{"compound": "reaction Rh(hfac)(CO)2* + O* → Rh(CF3C(O)CC(CF3)O)(CO)2* + OH* on Rh(111)", "system": "hfac: hexafluoroacetylacetonate", "method": "r²SCAN+rVV10//rev-vdW-DF2", "remark": "the same calculation in rev-vdW-DF2 missed its lab check; the slab's lower magnetic state isn't used", "activation energy relative to the separately adsorbed reactants [eV]": 2.07}
{"compound": "the reaction MoCp2* + O* → Mo(cyclo[CCHCHCHCH])(Cp)* + OH* on Mo(321)", "method": "RPBE//rev-vdW-DF2", "remark": "the barrier may be far too high, as the path may not begin at the reactant's lowest pose", "activation energy relative to the separately adsorbed reactants [eV]": 1.81}
{"compound": "the reaction cyclo[CCH(O)CHCHCH]* + O* → cyclo[CCCH(O)CHCH]* + OH* on Ru(10-15)", "method": "r²SCAN+rVV10//rev-vdW-DF2", "remark": "the same calculation in rev-vdW-DF2 missed its lab check", "activation energy relative to the separately adsorbed reactants [eV]": 1.56}
{"compound": "acac(ads) + CH₃CH₂OH(ads) → Hacac(ads) + CH₃CH₂O(ads) on Ir(111)", "system": "Hacac: acetylacetone (enol), acac: acetylacetonate", "method": "r²SCAN+rVV10//rev-vdW-DF2", "remark": "the same calculation in rev-vdW-DF2 missed its lab check; the saddle is only one stage's, and another may be higher; DFT didn't follow the whole path; the top lies below the separated reactants or products", "activation energy relative to the separately adsorbed reactants [eV]": -0.12}